First-principles data

CuSnO3 [P-1]; r2SCAN; largest atomic moment 0.67 μB; magnetisation 0.00 T; lead of parallel spins over the best other order -14 meV per magnetic atom
Tl2PdF6 [Fm-3m]; HSE06; calculated band gap 3.07 eV
Be2SiC2 [P42/nmc]; PBE; formation energy -0.04 eV/atom
KNbI3 [C2/m]; r²SCAN+rVV10; largest atomic moment 1.43 μB; magnetisation 0.00 T; lead of parallel spins over the best other order -159 meV per magnetic atom
Ga3PSe3 [C2221]; DD-RSH-CAM with spin-orbit coupling; calculated band gap 2.28 eV
TlPtF3 [Pm-3m]; r2SCAN; formation energy -1.35 eV/atom
TiTaV4 [F-43m]; PBE; density 7.99 g/cm³; cohesive energy 5.83 eV/atom; states at Fermi level 2.24 per eV per atom
KBa2Zn2N3 [I4/mmm]; r2SCAN; bulk modulus 52 GPa
Ni2PdF6 [P42/mnm]; r2SCAN; shear modulus 30 GPa; Young's modulus 84 GPa
KAgTa2O6 [Fm-3m], start: r²SCAN; G₀W₀@r²SCAN; least direct gap by G0W0 from r2SCAN 3.85 eV; excess of the least direct gap over the band gap by G0W0 from r2SCAN 0.04 eV
ZrCoSi [Pnma], no spin; r2SCAN; volume 14.6 Å³/atom
SrPt5Te [P4/mmm]; r2SCAN; density 14.85 g/cm³; energy above competing phases 444 meV/atom; cohesive energy 4.81 eV/atom; states at Fermi level 0.42 per eV per atom